Simulation summary

[HSE06] 4H-SiC in P63mc, P on C's site next to vanadium (V, which isn't a vacancy) on Si's site, 4H polytype, charge +1, spin 1/2, on the quasi-cubic site of C and the quasi-cubic site of Si, about Cs symmetry, nucleus: Si with 4 C at 1.86 to 1.89 Å, 3.22 Å from the atom with the most spin, mean of 2 alike (remark: the isotropic part lacks core polarization): Fermi-contact hyperfine coupling a for silicon-29 = -8.65 MHz, silicon-29 dipolar hyperfine coupling constant (A∥ − A_iso)/2 = -0.86 MHz
[HSE06] β-Si3N4 in P63/m, Al(Si)–B(Si) pair, charge -1, spin 1/2, about Cs symmetry, nucleus: Si with 4 N at 1.73 to 1.74 Å, 3.39 Å from the atom with the most spin, mean of 2 alike (remark: the isotropic part lacks core polarization): Fermi-contact hyperfine coupling a for silicon-29 = 2.72 MHz, silicon-29 dipolar hyperfine coupling constant (A∥ − A_iso)/2 = -0.48 MHz
[r2SCAN on HSE06 geometries] alpha-quartz SiO2, Mg(Si)–Mg(Si) pair, charge -1, spin 1/2, about C1 symmetry, nucleus: Si with 4 O at 1.60 to 1.61 Å, 6.6 Å from the atom with the most spin (remark: the isotropic part lacks core polarization): Fermi-contact hyperfine coupling a for silicon-29 = -0.88 MHz, silicon-29 dipolar hyperfine coupling constant (A∥ − A_iso)/2 = -0.11 MHz
[DD-PBE0 on HSE06 geometries] diamond cubic Si in Fd-3m, Au on Si's site next to interstitial vanadium (V, which isn't a vacancy), charge +1, spin 1/2, about C2v symmetry, nucleus: Si with 3 Si at 2.33 to 2.36 Å and 1 Au at 2.40 Å, 4.65 Å from the atom with the most spin, mean of 2 alike (remark: the ground state is unsure; may be spin-contaminated; rough, as it's sensitive to the k-mesh; the isotropic part lacks core polarization): Fermi-contact hyperfine coupling a for silicon-29 = 65.5 MHz, silicon-29 dipolar hyperfine coupling constant (A∥ − A_iso)/2 = 18.9 MHz